Calculated properties

With HSE06, we obtain for neutral vanadium on the Zr site in HfV$_4$Zr (No. 216) (supercell of 24 atoms) an average DOS within approximately ±0.4 eV of the Fermi level of 1.515 states/eV per atom.
With optB88-vdW, we obtain for a (100)-oriented surface of AuBi$_2$Sn (No. 59) (slab thickness = 7.8 Å) (remark: doubtful: it includes the strain energy of another functional's geometry) a surface energy of 0.52 J/m^2.
Calculations on Si substituting for Ge in TiCoGe (Pnma) (1 in 8) with BEEF-vdW yield a substitution energy of -0.64 eV.
With AM05, we obtain for a neutral Ga monovacancy ($\mathrm{V_{Ga}}$) (site 2 of 2) in GaInN$_2$ (No. 9) (supercell of 32 atoms) a total spin magnetic moment of the cell of 2.942 Bohr magnetons and a largest local magnetic moment (spin contribution) of 0.467 Bohr magnetons.
With r2SCAN, we obtain for a (110)-oriented surface of Ag$_3$Au$_2$Pd$_2$ (No. 12) (slab thickness = 3.7 Å) (remark: doubtful) an average DOS within approximately ±0.2 eV of the Fermi level of 0.500 states/eV per atom.
Calculations on Bi substituting for Ge in Zr4AuGe (P4/mcc) (1 in 4) with r2SCAN yield an average DOS within approximately ±0.4 eV of the Fermi level of 0.835 states/eV per atom.
Calculations on a (0001)-oriented surface of Cu$_3$Zr (No. 194) (slab thickness = 6.3 Å) with HISS yield a work function φ of 4.07 eV.
With rVV10, we obtain for a two-dimensional crystal of Bi$_2$InTe$_4$ (No. 166) (2L) a work function φ of 4.93 eV.
With PBEsol, we obtain for a Na-for-Sr substitution ($\mathrm{Na_{Sr}}$) in layered perovskite O$_4$RuSr$_2$ (1 in every 10 substituted) an average DOS within approximately ±0.4 eV of the Fermi level of 0.466 states/eV per atom.
With r2SCAN, we obtain for a neutral Co-on-Si antisite in Y3CoAl3Si2 (P31m) (27-atom cell, from the pure elements) an E$_f$ of 1.73 eV.
Calculations on AlN$_2$Sc (No. 99) with r2SCAN yield an a-axis lattice constant of 3.067 angstrom and a lattice constant c of 12.73 angstrom.
With PBEsol, we obtain for a (100)-oriented surface of HfSe$_2$SnTe$_2$ (No. 12) (slab thickness = 12.5 Å) a surface energy of 0.07 J/m^2.
Calculations on a neutral Pt monovacancy ($\mathrm{V_{Pt}}$) (site 1 of 3) in GaPt$_4$Sr$_2$Zn$_3$ (No. 115) (30-atom supercell, elemental reference states) with r2SCAN+SOC (remark: doubtful: it includes the strain energy of another functional's geometry) yield an E$_f$ of 1.51 eV.
Calculations on the (001) surface of Ba3Ag4Sn2 (C2/m) (9.3 Å film) with r2SCAN yield a nearest-neighbor distance averaged over all atoms of 2.987 angstrom, a film thickness (nucleus to nucleus) of 6.772 angstrom and a smallest interatomic separation of 2.668 angstrom.
With HSE06, we obtain for a (001)-oriented surface of Br$_4$Cl$_2$ReTl$_2$ (No. 12) (slab thickness = 5.9 Å) (remark: not the ground state) a CBM depth below vacuum of 4.23 eV.
With PET-OMat-S (machine-learned potential), we obtain for CSe$_3$Tl$_2$ (No. 15) (remark: doubtful: it relaxed to a cell whose proportions differ from the given one's by over 8%) a formation enthalpy of 0.05 eV/atom.
Calculations on a (11-20)-oriented surface of CHf$_2$Se (No. 160) (slab thickness = 8.4 Å) with r2SCAN yield a theoretical electronic band gap of 0.00 eV.
Calculations on SbScTi$_2$ (No. 63) with SCAN+rVV10 (remark: doubtful: it includes the strain energy of another functional's geometry) yield a formation enthalpy of -0.63 eV/atom.
Calculations on a (100)-oriented surface of BiTeU (No. 129) (slab thickness = 10.9 Å) with HSE06 yield a theoretical electronic band gap of 0.00 eV.
Calculations on a neutral Pd self-interstitial ($\mathrm{Pd_{i}}$) in F$_6$K$_2$Pd (No. 164) (supercell of 27 atoms) with HISS yield a theoretical gap between the highest occupied and lowest unoccupied levels of 2.442 eV.
Calculations on Cd$_3$Mg$_3$O$_8$Zn$_2$ (No. 38) with PBEsol+D3(BJ) yield a theoretical maximum gap around the Fermi energy of 0.508 eV and a theoretical gap between the highest occupied and lowest unoccupied levels of 0.508 eV.
With TASK, we obtain for GeP$_2$PbPt$_{10}$ (No. 139) an average DOS within approximately ±0.4 eV of the Fermi level of 0.361 states/eV per atom.
With r2SCAN, we obtain for a neutral In self-interstitial ($\mathrm{In_{i}}$) in As$_5$Ga$_3$In$_5$Sb$_3$ (No. 8) (supercell of 48 atoms) a theoretical gap between the highest occupied and lowest unoccupied levels of 0.000 eV.
With PBEsol, we obtain for Ag$_4$Zn (No. 12) an average DOS within approximately ±0.2 eV of the Fermi level of 0.266 states/eV per atom, a VRH shear modulus G of 26.76 GPa, a VRH-averaged elastic modulus E of 74.63 GPa, a Poisson's ratio ν$_H$ in the Hill approximation of 0.394, a v$_L$ (polycrystal) of 3.872 km/s and a polycrystalline transverse sound velocity of 1.617 km/s.